{"compound": "Sc2S2Se", "space_group": "Immm", "method": "PET-OMat-S+D3(BJ) (machine-learned potential)", "remark": "without LO-TO splitting", "top optical phonon [cm⁻¹]": 329}
{"compound": "beta-tellurium trioxide", "system": "+1% uniaxial strain along [0001]", "method": "PBEsol", "remark": "without LO-TO splitting", "top optical phonon [cm⁻¹]": 781}
{"compound": "PtVGe", "space_group": "P21/m", "system": "+3% biaxial strain in the (100) plane", "method": "r2SCAN", "remark": "without LO-TO splitting", "top optical phonon [cm⁻¹]": 288}
{"compound": "InAuPd4", "space_group": "C2/m", "system": "at 6 GPa", "method": "r2SCAN", "remark": "without LO-TO splitting", "top optical phonon [cm⁻¹]": 210}
{"compound": "In2N", "space_group": "P63mc", "method": "r2SCAN", "remark": "without LO-TO splitting", "top optical phonon [cm⁻¹]": 306}
{"compound": "Ag2Ga2S3Te", "space_group": "C2", "system": "+0.75% biaxial strain in the (010) plane", "method": "r2SCAN", "remark": "without LO-TO splitting", "top optical phonon [cm⁻¹]": 339}
{"compound": "Pb2Zn3CdO8", "space_group": "R-3m", "method": "PBEsol", "remark": "without LO-TO splitting", "top optical phonon [cm⁻¹]": 574}
{"compound": "Mg2ZnN2", "space_group": "C2/m", "method": "r2SCAN", "remark": "without LO-TO splitting", "top optical phonon [cm⁻¹]": 687}
{"compound": "GaPt6Sb", "space_group": "Fm-3m", "method": "HSE06", "remark": "without LO-TO splitting", "top optical phonon [cm⁻¹]": 197}
{"compound": "Al3PtMoTi", "space_group": "Amm2", "method": "HSE06", "remark": "without LO-TO splitting", "top optical phonon [cm⁻¹]": 373}
{"compound": "PbGe2Si2", "space_group": "Imm2", "system": "on the lattice of SnGe2Si2", "method": "r2SCAN", "remark": "without LO-TO splitting", "top optical phonon [cm⁻¹]": 456}
{"compound": "SnHgAg2STe3", "space_group": "Cm", "method": "PBEsol", "remark": "without LO-TO splitting", "top optical phonon [cm⁻¹]": 289}